DFT results

crystal  symmetry  case  theory  result
one Y atom on free-standing monolayer 1H-MoS2 with one S vacancy in the upper face  -  where it lands from below  r2SCAN+rVV10  net atomic charge of Y from Bader analysis 1.75 e; site-projected moment of Y (Hirshfeld scheme) 0.25 Bohr magnetons; net spin moment 1 Bohr magnetons; shortest Y-S distance 2.44 Å; shortest Y-Mo distance 3.45 Å
cubic yttrium oxide  Ia3̄, No. 206  pair made of an O monovacancy and F on the O site, charge +1, atom: Y with 4 O at 2.22 to 2.30 Å and 1 F at 2.35 Å, 2.3 Å from the defect  r2SCAN meta-GGA  ground-state Bader charge of Y 1.38 e; Y Bader charge variation ΔQ with respect to the perfect lattice -0.82 e